We ran r²SCAN on CaFeZnP (space group P4/nmm, #129) and found that its fractional change in magnetic moment per fractional change in volume is 1.09 and its B is 55.4 GPa.
We ran r²SCAN on FeRhCu (space group P4/nmm, #129) and found that its fractional change in magnetic moment per fractional change in volume is 0.42 and its B is 192 GPa.
When Ni₃Pd (space group P6₃/mmc, #194) is calculated with r²SCAN, the fractional change in magnetic moment per fractional change in volume is 1.01 and the B is 195 GPa.
We ran r²SCAN on Sc₅Mn₂C₇ (space group Cmmm, #65) and found that its fractional change in magnetic moment per fractional change in volume is 3.40 and its B is 128 GPa.
When InCr(BF₄)₂ (space group C2/m, #12) is calculated with r2SCAN+U, the fractional change in magnetic moment per fractional change in volume is 0.05 and the B is 16.3 GPa.
When Cr₂TeSe₂ (space group Immm, #71) is calculated with r²SCAN, the fractional change in magnetic moment per fractional change in volume is 0.56 and the B is 58.1 GPa.
When Hf₂Cr₂C₃ (space group C2/m, #12) is calculated with r²SCAN, the fractional change in magnetic moment per fractional change in volume is 3.52 and the B is 193 GPa.
When CaYMn4Ge4 (space group P4/mmm) is calculated with r²SCAN, the fractional change in magnetic moment per fractional change in volume is 0.63 and the B is 74.3 GPa.
When MnFeCoSb (space group F-43m) is calculated with r²SCAN, the fractional change in magnetic moment per fractional change in volume is 0.40 and the B is 183 GPa.
We ran r²SCAN on GdCd₂ (space group P6/mmm, #191) and found that its fractional change in magnetic moment per fractional change in volume is 0.07 and its B is 54.6 GPa.
We ran r²SCAN on WCoRuIr (space group Pmmm, #47) and found that its fractional change in magnetic moment per fractional change in volume is 7.11 and its B is 302 GPa.
When PdV₃S₆ (space group P1̄, #2) is calculated with r²SCAN, the fractional change in magnetic moment per fractional change in volume is 0.92 and the B is 61.6 GPa.
When Mn₂RhSe₄ (space group Cm, #8) is calculated with r²SCAN, the fractional change in magnetic moment per fractional change in volume is 0.36 and the B is 58.1 GPa.
When V4CAs2 (space group Pbam) is calculated with r²SCAN, the fractional change in magnetic moment per fractional change in volume is 8.63 and the B is 149 GPa.
We ran r²SCAN on Ti₅Fe₄Zn (space group P4/mmm, #123) and found that its fractional change in magnetic moment per fractional change in volume is 6.14 and its B is 151 GPa.
When Ni3Ir (space group Cmmm) is calculated with r²SCAN, the fractional change in magnetic moment per fractional change in volume is 1.24 and the B is 245 GPa.
We ran r²SCAN on TbCr6Ge6 (space group Amm2) (remark: 4f moments left out) and found that its fractional change in magnetic moment per fractional change in volume is 1.61 and its B is 77.0 GPa.
We ran r²SCAN on Ti₅RhSb₂ (space group I4/mcm, #140) and found that its fractional change in magnetic moment per fractional change in volume is 4.04 and its B is 120 GPa.
We ran r²SCAN on V2NiAu (space group P4/mmm) and found that its fractional change in magnetic moment per fractional change in volume is 3.17 and its B is 165 GPa.
We ran r²SCAN on Sc₂Mg (space group Cmcm, #63) and found that its fractional change in magnetic moment per fractional change in volume is 0.66 and its B is 51.6 GPa.
When CePd2Si (space group Pnma) is calculated with r²SCAN, the fractional change in magnetic moment per fractional change in volume is 0.92 and the B is 111 GPa.
We ran r²SCAN on VRh₄Ge₂ (space group R3̄m, #166) and found that its fractional change in magnetic moment per fractional change in volume is 0.90 and its B is 201 GPa.
When La2MnPt3Ge4 (space group P-4m2) is calculated with r²SCAN, the fractional change in magnetic moment per fractional change in volume is 0.45 and the B is 122 GPa.
We ran r2SCAN+rVV10 on Ba₄S₃ (space group R3̄m, #166) and found that its fractional change in magnetic moment per fractional change in volume is -0.01 and its B is 30.4 GPa.